First-principles data

## amorphous aluminum boron germanium yttrium oxide (B/(Al+B+Ge+Y) = 0.11, Ge/(Al+B+Ge+Y) = 0.11, Y/(Al+B+Ge+Y) = 0.1)
r²SCAN results
remark: a learned potential made the glass
static dielectric constant: 9.42

## amorphous Se-Ge-Sb-As (25 at.% Ge, 17 at.% Sb and 14 at.% As, balance Se)
r²SCAN results
remark: a learned potential made the glass
static dielectric constant: 20.8

## amorphous Hf-Ti-O (cation ratio Hf:Ti = 74:26)
r²SCAN results
remark: a learned potential made the glass
static dielectric constant: 21.8

## amorphous Se-Sb-Ge-Te (20 at.% Sb, 17 at.% Ge and 6 at.% Te, balance Se)
r²SCAN results
remark: a learned potential made the glass
static dielectric constant: 15.2

## amorphous SiZrBON (28 at.% Si, 6.6 at.% Zr, 1.8 at.% B, 47.1 at.% O and 16.5 at.% N)
r²SCAN results
remark: a learned potential made the glass
static dielectric constant: 6.93

## amorphous tantalum aluminum zirconium silicon oxide (Al/(Ta+Al+Zr+Si) = 0.18, Zr/(Ta+Al+Zr+Si) = 0.18, Si/(Ta+Al+Zr+Si) = 0.05)
r²SCAN results
remark: a learned potential made the glass
static dielectric constant: 15.8

## amorphous AlZrON (24.3 at.% Al, 17.6 at.% Zr, 30.8 at.% O and 27.3 at.% N)
r²SCAN results
remark: a learned potential made the glass
static dielectric constant: 17.6

## amorphous Nb37Ga7Te56 oxide
r²SCAN results
remark: a learned potential made the glass
static dielectric constant: 23.7

## amorphous hafnium zirconium aluminum oxide (Zr/(Hf+Zr+Al) = 0.4, Al/(Hf+Zr+Al) = 0.06)
r²SCAN results
remark: a learned potential made the glass
static dielectric constant: 20.3

## amorphous aluminum silicon titanium barium oxide (Si/(Al+Si+Ti+Ba) = 0.35, Ti/(Al+Si+Ti+Ba) = 0.13, Ba/(Al+Si+Ti+Ba) = 0.07)
r²SCAN results
remark: a learned potential made the glass
static dielectric constant: 7.79

## amorphous hafnium zirconium tantalum oxide (Zr/(Hf+Zr+Ta) = 0.33, Ta/(Hf+Zr+Ta) = 0.27)
r²SCAN results
remark: a learned potential made the glass
static dielectric constant: 21.5

## amorphous tin gallium zinc oxide (Ga/(Sn+Ga+Zn) = 0.35, Zn/(Sn+Ga+Zn) = 0.19)
r²SCAN results
remark: a learned potential made the glass
static dielectric constant: 13.9

## amorphous hafnium germanium zinc oxide (Ge/(Hf+Ge+Zn) = 0.28, Zn/(Hf+Ge+Zn) = 0.19)
r²SCAN results
remark: a learned potential made the glass
static dielectric constant: 14.8

## amorphous La81Al19 oxynitride with 10% N
r²SCAN results
remark: a learned potential made the glass
static dielectric constant: 24.9

## amorphous SiBON (28.3 at.% Si, 7.5 at.% B, 57.2 at.% O and 7.1 at.% N)
r²SCAN results
remark: a learned potential made the glass
static dielectric constant: 4.01

## amorphous Zn40In39Al21 oxide
r²SCAN results
remark: a learned potential made the glass
static dielectric constant: 13.4

## amorphous Si73Ge22Zn5 oxide
r²SCAN results
remark: a learned potential made the glass
static dielectric constant: 4.73

## amorphous SiCaON (37.8 at.% Si, 4.2 at.% Ca, 14.5 at.% O and 43.5 at.% N)
r²SCAN results
remark: a learned potential made the glass
static dielectric constant: 8.33

## amorphous indium aluminum tungsten oxide (Al/(In+Al+W) = 0.16, W/(In+Al+W) = 0.14)
r²SCAN results
remark: a learned potential made the glass
static dielectric constant: 15.8

## amorphous zirconium silicon yttrium oxide (Si/(Zr+Si+Y) = 0.29, Y/(Zr+Si+Y) = 0.28)
r²SCAN results
remark: a learned potential made the glass
static dielectric constant: 15.4

## amorphous silicon lanthanum hafnium oxide (La/(Si+La+Hf) = 0.3, Hf/(Si+La+Hf) = 0.2)
r²SCAN results
remark: a learned potential made the glass
static dielectric constant: 12.2

## amorphous Zr65W35 oxide
r²SCAN results
remark: a learned potential made the glass
static dielectric constant: 16.2

## amorphous titanium zirconium niobium oxide (Ti₀.₇₈Zr₀.₁₆Nb₀.₀₆O₂.₀₃)
r²SCAN results
remark: a learned potential made the glass
static dielectric constant: 32.4

## amorphous Sb40S30Se30
r²SCAN results
remark: a learned potential made the glass
static dielectric constant: 26.1

## amorphous B60Al40 oxide
r²SCAN results
remark: a learned potential made the glass
static dielectric constant: 5.29

## amorphous tungsten niobium tellurium oxide (W/(W+Nb+Te) = 0.16, Nb/(W+Nb+Te) = 0.12)
r²SCAN results
remark: a learned potential made the glass
static dielectric constant: 25.2

## amorphous tin silicon zinc indium oxide (Si/(Sn+Si+Zn+In) = 0.22, Zn/(Sn+Si+Zn+In) = 0.08, In/(Sn+Si+Zn+In) = 0.06)
r²SCAN results
remark: a learned potential made the glass
static dielectric constant: 12.6

## amorphous SiBON (33.8 at.% Si, 6.4 at.% B, 24.5 at.% O and 35.2 at.% N)
r²SCAN results
remark: a learned potential made the glass
static dielectric constant: 6.24

## amorphous Nb62Ti20Al11Si7 oxide
r²SCAN results
remark: a learned potential made the glass
static dielectric constant: 23.2

## amorphous Ta95Hf5 oxide
r²SCAN results
remark: a learned potential made the glass
static dielectric constant: 20.4

## amorphous Al79Nb13Ta8 oxide
r²SCAN results
remark: a learned potential made the glass
static dielectric constant: 9.94

## amorphous silicon potassium oxide (K/(Si+K) = 0.25)
r²SCAN results
remark: a learned potential made the glass
static dielectric constant: 5.08